## NbTi/amorphous SiO2 stack
r²SCAN with HSE06 band edges results
remark: a learned potential made the glass; doubtful
p-type SBH: 5.305 eV

## V(110) deposited on Al2O3(0001) (corundum type)
r²SCAN+rVV10 results
remark: this method failed a lab check: a work of adhesion's change between two substrates
ideal work of separation: 2.00 J/m²
effective work of adhesion min(W_sep, 2γ_metal): 2.00 J/m²
contact angle (CA): 108 deg

## In/ZnS(110)
r2SCAN results
areal energy density of the interface: -0.05 J/m²

## film of cubic La2O3(110) on cubic Ge(110)
r²SCAN+rVV10 results
ideal work of separation: 1.40 J/m²
minimum interfacial distance: 1.85 angstrom
interfacial dipole: -2.38 eV